{"formula": "Si: the Si(001) surface with 1 B and 2 Si added, structure e9df77", "xc": "r2SCAN meta-GGA", "ΔE vs. initial structure [eV]": -3.27}